Computed values

With GGA-PBEsol, we obtain for a (110) slab of W-Mn-Fe-Al compound WMnFeAl (F$\bar{4}$3m) (10.3 Å slab) a ⟨d$_{NN}$⟩ of 2.464 Å, an extent of the slab's atomic coordinates along the surface normal of 8.571 Å and a closest atom–atom distance of 2.414 Å.

With GGA-PBEsol, we obtain for a (10$\bar{1}$0) thin film of V-Ni compound VNi$_3$ (thickness of about 8 Å, with substitution of the outermost Ni by Pd) a ⟨d$_{NN}$⟩ of 2.396 Å, a z$_{max}$ − z$_{min}$ of the atomic positions of 7.378 Å and a distance from a substituted site to the nearest host atom in the film of 2.481 Å.

Calculations on a (10$\bar{1}$0) slab of nickel tungsten phosphide (NiWP$_2$) (P6$_3$/mmc) (5.7 Å slab) with r²SCAN yield a ⟨d$_{NN}$⟩ of 2.285 Å, an extent of the slab's atomic coordinates along the surface normal of 4.741 Å and a closest atom–atom distance of 2.180 Å.

With GGA-PBEsol, we obtain for the (0001) surface of Ga3Bi (P63/mmc) (9.2 Å film) a ⟨d$_{NN}$⟩ of 2.853 Å, an extent of the slab's atomic coordinates along the surface normal of 6.899 Å and a closest atom–atom distance of 2.802 Å.

Calculations on a (101) slab of Nb-Ir-Rh compound Nb$_5$Ir$_4$Rh (P4/mmm) (5.6 Å slab) with r²SCAN yield a ⟨d$_{NN}$⟩ of 2.640 Å, an extent of the slab's atomic coordinates along the surface normal of 4.840 Å and a closest atom–atom distance of 2.601 Å.

With GGA-PBEsol, we obtain for a (010) thin film of yttrium nickel germanide (Y$_2$NiGe) (thickness ≈ 8 Å, indices referred to the ordered cell, Fe substituted for the outermost Ni) a ⟨d$_{NN}$⟩ of 2.593 Å, a z$_{max}$ − z$_{min}$ of the atomic positions of 6.274 Å and a distance from a substituted site to the nearest host atom in the film of 2.379 Å.

Calculations on the (101) surface of B11 TiAg (P4/nmm) (8.1 Å film) with r²SCAN yield a ⟨d$_{NN}$⟩ of 2.800 Å, an extent of the slab's atomic coordinates along the surface normal of 7.496 Å and a closest atom–atom distance of 2.713 Å.

With GGA-PBEsol, we obtain for a (111) thin film of Sr-Tl compound SrTl$_3$ (thickness of about 8 Å, with substitution of the outermost Sr by Ba) a ⟨d$_{NN}$⟩ of 3.351 Å, a z$_{max}$ − z$_{min}$ of the atomic positions of 6.262 Å and a distance from a substituted site to the nearest host atom in the film of 3.472 Å.

With HSE, we obtain for a (11$\bar{2}$0) slab of barium gold phosphide (Ba$_2$AuP) (R3m) (9.1 Å slab) a ⟨d$_{NN}$⟩ of 2.979 Å, an extent of the slab's atomic coordinates along the surface normal of 6.701 Å and a closest atom–atom distance of 2.851 Å.

Calculations on a (010) slab of Y-Ir compound Y$_3$Ir (Pnma) (13.8 Å slab) with r²SCAN yield a ⟨d$_{NN}$⟩ of 2.801 Å, an extent of the slab's atomic coordinates along the surface normal of 12.42 Å and a closest atom–atom distance of 2.737 Å.

With r²SCAN, we obtain for the (110) surface of TiV2Mo (F-43m) (8.6 Å film) a ⟨d$_{NN}$⟩ of 2.517 Å, an extent of the slab's atomic coordinates along the surface normal of 6.572 Å and a closest atom–atom distance of 2.393 Å.

Calculations on a (100) slab of ScGeTaO$_6$ (P4$_2$nm) (7.0 Å slab) with HSE yield a ⟨d$_{NN}$⟩ of 1.866 Å, an extent of the slab's atomic coordinates along the surface normal of 6.769 Å and a closest atom–atom distance of 1.752 Å.